First-principles data

Co₃Ga₂Ge₂ (Immm)
functional: r²SCAN
shortest Co–Ge bond length: 2.37 Å
shortest Co–Ga bond length: 2.42 Å

Hf₃ZrAs₂P₂ (P3m1)
functional: r²SCAN
shortest Hf–P bond length: 2.56 Å
shortest Zr–P bond length: 2.59 Å
shortest Hf–As bond length: 2.75 Å